Computed values

Crystal; Space group; Case; Functional; Remark; Magnetization M [μ_B/atom]; lab value
Pb2FeNbO6; P4/mmm; -0.75% biaxial strain in the (100) plane; GGA-PBEsol; -; 0.3; -
tetragonal HfVO₄; P-4m2, #115; -; GGA-PBEsol; -; 0.2; -
rhombohedral Cs₂Mn₃HfF₁₂; R-3m, #166; -; PBE+U; -; 0.3; -
trigonal HfZrCrN₃; P3m1, #156; +1.5% uniaxial strain along [1-100]; r²SCAN; -; 0.0; -
hexagonal RbCrSe₂O₆; P6₃mc, #186; -; PBE+U; -; 0.3; -
KNaVF6; F-43m; -; rSCAN; -; 0.1; -
tetragonal CuCoAl₂; P4/mmm, #123; on the lattice of TiCoAl2; WC; doubtful; 0.0; -
tetragonal EuNi₂GeSb; P4/nmm, #129; -; PBE+U; -; 1.4; -
tetragonal NaMnAs; P4/nmm, #129; +2.4% biaxial strain in the (110) plane; HSE06; -; 0.0; -
MnNi2Cu; Cmmm; -0.5% uniaxial strain along [100]; LDA; -; 0.0; -
tetragonal TaVFe₂; P4/mmm, #123; -; GGA-PBE; -; 0.1; -
CoPdNi; P3m1; -; GGA-PBE; -; 0.9; -
cubic CaScFe₄; F-43m, #216; -; rev-vdW-DF2; -; 0.9; -
hexagonal MoCo; P-6m2, #187; -; GGA-PBEsol; -; 0.2; -
face-centered cubic Co; -; +2.4% biaxial strain in the (001) plane, other dimensions held; GGA-PBEsol; -; 1.7; unstrained Co (close-packed cubic, Fm-3m): saturation moment per atom 1.7 μB
cubic Sr₂TiFeO₆; Fm-3m, #225; -; WC; doubtful; 0.2; -